We ran DFT-PBEsol on the rhombohedral LiCoOSe (11$\bar{2}$0) surface (R3m) (film 6.3 angstroms in thickness) and found that its mean nearest-neighbour (NN) spacing is 1.950 angstrom, its film thickness (nucleus to nucleus) is 5.643 angstrom and its separation of the closest pair of atoms is 1.814 angstrom.

We ran DFT-r2SCAN on Ga substituting for Mg in dolomite-type MgCdC2O6 (R-3) (1 in 4) and found that its ΔE$_{sub}$ is 5.17 eV.

When the tetragonal PbSn$_{4}$Se$_{5}$ (100) surface (I4/mmm) (film 4.3 angstroms in thickness) is calculated with DFT (LDA), the conduction band minimum below the vacuum level is 3.89 eV.

When the (010) surface of GeSi2 (Imm2) (11.8 Å film, hydrogen-capped) is calculated with DFT-r2SCAN, the ionization potential is 4.73 eV.

When the monoclinic NiCu$_{5}$ (001) surface (P2/m) (film 18.7 angstroms in thickness) is calculated with DFT-PBEsol, the density of states within about 0.2 eV of the Fermi energy is 0.490 states/eV per atom.

We ran DFT-PBE on tetragonal NbNiAl$_{2}$ (I$\bar{4}$m2) and found that its a is 3.803 angstrom and its lattice constant c is 8.203 angstrom.

When a two-dimensional (2D) nanosheet of trigonal Al$_{2}$SeS (P3m1) (number of layers: 2) is calculated with r²SCAN+D3(BJ), the computed lowest direct band-gap energy E$_{dir}$ is 2.919 eV.

We ran PBE+D3(BJ) on a two-dimensional (2D) nanosheet of rhombohedral Sb$_{2}$SeTe$_{2}$ (R$\bar{3}$m) (1 monolayer) (remark: doubtful) and found that its ionization potential is 4.88 eV.

We ran DFT-PBE on the tetragonal HfZrSe$_{4}$ (100) surface (I$\bar{4}$m2) (film 10.5 angstroms in thickness) (remark: doubtful: it includes the strain energy of another functional's geometry) and found that its specific surface energy is 0.16 J/m^2.

We ran DFT-PBE on the tetragonal Sc$_{3}$In$_{2}$N$_{5}$ (110) surface (I4/mmm) (film 9.1 angstroms in thickness) and found that its ionization potential is 4.15 eV.

We ran DFT-PBEsol on a $\mathrm{C_{N}}$ center in rhombohedral Sr$_{2}$NCl (R$\bar{3}$m) (1-in-7 doping, with +1% equibiaxial strain parallel to (0001)) and found that its ΔE$_{sub}$ is 3.99 eV.

We ran DFT (LDA) on a $\mathrm{Te_{S}}$ center (site 2 of 4) in trigonal InGa$_{3}$S$_{4}$ (P3m1) (site fraction 1/16) (remark: doubtful: it includes the strain energy of another functional's geometry) and found that its ΔE$_{sub}$ is 1.03 eV.

We ran HSE06@PBE on the orthorhombic Cd$_{3}$S$_{2}$Se (010) surface (Imm2) (film 18.8 angstroms in thickness) and found that its ionization potential is 6.37 eV.

We ran PBE+D3(BJ) on a $\mathrm{V_{Ag}}^{×}$ center (site 2 of 2) in tetragonal MgAg$_{3}$ (I4/mmm) (in the silver-rich limit, using a cell of 32 atoms) (remark: doubtful: it includes the strain energy of another functional's geometry) and found that its formation energy is 1.15 eV.

Measurements on WO3 (P21/c) find an electron affinity of 6.4 eV. When the tetragonal WO$_{3}$ (100) surface (P4/ncc) (film 13.2 angstroms in thickness) is calculated with DFT-PBE, the conduction band minimum below the vacuum level is 7.45 eV.

We ran PBE+D3 on the tetragonal LiCuS (101) surface (P4$_{2}$/mmc) (film 6.4 angstroms in thickness) and found that its ionization potential is 3.49 eV.